Computed values

| formula | symmetry | system | method | remark | result |
|---|---|---|---|---|---|
| TiN | Fm-3m | Cl trapped at a vacancy of Ti, Cl next to 6 N and 4 Ti | r2SCAN+rVV10 on rescaled r2SCAN geometries | not checked against measurements; the small cell strains the interstitial, raising its energy | ZPE-uncorrected E_bind(Cl_i–vacancy) with attraction taken as positive 2.83 eV; trapping energy of interstitial chlorine at the vacancy (positive if trapping is favourable, including r2SCAN zero-point energy) 2.83 eV |
| Pt | Fm3̄m, No. 225 | Cl–vacancy complex, Cl coordinated by 9 Pt | PBEsol on rescaled r2SCAN geometries | not checked against measurements; run without spin, though r2SCAN would give the crystal moments; the small cell strains the interstitial, raising its energy | ZPE-uncorrected E_bind(Cl_i–vacancy) with attraction taken as positive 3.68 eV; trapping energy of interstitial chlorine at the vacancy (positive if trapping is favourable, including r2SCAN zero-point energy) 3.72 eV |
| CTa | Fm3̄m, No. 225 | Cl at a vacancy trap on the Ta sublattice, Cl environment: 5 Ta + 9 C, off-lattice host C | r2SCAN meta-GGA | not checked against measurements; the small cell strains the interstitial, raising its energy | ZPE-uncorrected E_bind(Cl_i–vacancy) with attraction taken as positive 4.39 eV; Eb of interstitial Cl to the vacancy (with ZPE, Eb > 0 for attraction) 4.40 eV |
| RuSi | Pm-3m | Cl trapped at a vacancy of Ru, Cl next to 6 Si and 2 Ru | RPBE on rescaled r2SCAN geometries | not checked against measurements; the small cell strains the interstitial, raising its energy | ZPE-uncorrected E_bind(Cl_i–vacancy) with attraction taken as positive 4.37 eV; trapping energy of interstitial chlorine at the vacancy (positive if trapping is favourable, including r2SCAN zero-point energy) 4.38 eV |
| AlOs | Pm3̄m, No. 221 | Cl at a vacancy trap on the Al sublattice, Cl coordination: 4 Al + 3 Os, one Os atom shifted from Os site to Al site | r2SCAN+rVV10 on rescaled r2SCAN geometries | not checked against measurements; the lone vacancy reconstructs, with one Os atom moved from its own site to a site of Al | ZPE-uncorrected E_bind(Cl_i–vacancy) with attraction taken as positive 4.65 eV; trapping energy of interstitial chlorine at the vacancy (positive if trapping is favourable, including r2SCAN zero-point energy) 4.68 eV |
| Al₃Ti | I4/mmm, No. 139 | Cl at a vacancy trap on the Ti sublattice, Cl coordination: 3 Ti + 9 Al, one Al atom shifted from Al site to Ti site | r2SCAN+rVV10 on rescaled r2SCAN geometries | not checked against measurements | ZPE-uncorrected E_bind(Cl_i–vacancy) with attraction taken as positive 3.38 eV; trapping energy of interstitial chlorine at the vacancy (positive if trapping is favourable, including r2SCAN zero-point energy) 3.40 eV |
| AlIr | Pm3̄m, No. 221 | Cl at a vacancy trap on the Ir sublattice, Cl adjacent to 8 Al and 1 Ir | r2SCAN meta-GGA | not checked against measurements; the real crystal is probably full of vacancies, unlike this ideal one; the small cell strains the interstitial, raising its energy | ZPE-uncorrected E_bind(Cl_i–vacancy) with attraction taken as positive 4.64 eV; Eb of interstitial Cl to the vacancy (with ZPE, Eb > 0 for attraction) 4.68 eV |
| Al₃Ru₂ | I4/mmm, No. 139 | Cl at a vacancy trap on the Al sublattice, most favorable of the nonequivalent Al sites, Cl surrounded by 4 Ru and 5 Al atoms | RPBE on rescaled r2SCAN geometries | not checked against measurements | ZPE-uncorrected E_bind(Cl_i–vacancy) with attraction taken as positive 4.28 eV; trapping energy of interstitial chlorine at the vacancy (positive if trapping is favourable, including r2SCAN zero-point energy) 4.29 eV |
| Al₂Pt | Fm3̄m, No. 225 | Cl at a vacancy trap on the Pt sublattice, Cl coordinated by 8 Al | r2SCAN meta-GGA | not checked against measurements; a lower, broken-up form of the interstitial isn't counted | ZPE-uncorrected E_bind(Cl_i–vacancy) with attraction taken as positive 4.16 eV; Eb of interstitial Cl to the vacancy (with ZPE, Eb > 0 for attraction) 4.18 eV |
| AlNi | Pm3̄m, No. 221 | Cl at a vacancy trap on the Al sublattice, Cl adjacent to 8 Ni and 5 Al | RPBE on rescaled r2SCAN geometries | not checked against measurements; the small cell strains the interstitial, raising its energy; the lone vacancy reconstructs, with one Ni atom moved from its own site to a site of Al | ZPE-uncorrected E_bind(Cl_i–vacancy) with attraction taken as positive 3.60 eV; trapping energy of interstitial chlorine at the vacancy (positive if trapping is favourable, including r2SCAN zero-point energy) 3.64 eV |
| NTa₂ | P3̄1m, No. 162 | Cl at a vacancy trap on the N sublattice, minimum-energy V_N site, Cl neighbors: 6 Ta | r2SCAN+rVV10 on rescaled r2SCAN geometries | not checked against measurements; the lowest interstitial has a host atom off its site, which may take a high barrier to reach | ZPE-uncorrected E_bind(Cl_i–vacancy) with attraction taken as positive 2.50 eV; trapping energy of interstitial chlorine at the vacancy (positive if trapping is favourable, including r2SCAN zero-point energy) 2.49 eV |
| Si₂Ti | Fddd, No. 70 | Cl at a vacancy trap on the Si sublattice, Cl adjacent to 5 Ti and 9 Si | r2SCAN+rVV10 on rescaled r2SCAN geometries | not checked against measurements | ZPE-uncorrected E_bind(Cl_i–vacancy) with attraction taken as positive 4.98 eV; trapping energy of interstitial chlorine at the vacancy (positive if trapping is favourable, including r2SCAN zero-point energy) 4.98 eV |
| Cu | Fm3̄m, No. 225 | Cl–vacancy complex, Cl coordinated by 12 Cu | r2SCAN meta-GGA | not checked against measurements; the small cell strains the interstitial, raising its energy | ZPE-uncorrected E_bind(Cl_i–vacancy) with attraction taken as positive 3.56 eV; Eb of interstitial Cl to the vacancy (with ZPE, Eb > 0 for attraction) 3.60 eV |
| AlNi₃ | Pm3̄m, No. 221 | Cl at a vacancy trap on the Ni sublattice, Cl adjacent to 4 Ni and 4 Al | PBEsol on rescaled r2SCAN geometries | not checked against measurements; run without spin, though r2SCAN would give the crystal moments; the small cell strains the interstitial, raising its energy | ZPE-uncorrected E_bind(Cl_i–vacancy) with attraction taken as positive 3.45 eV; trapping energy of interstitial chlorine at the vacancy (positive if trapping is favourable, including r2SCAN zero-point energy) 3.48 eV |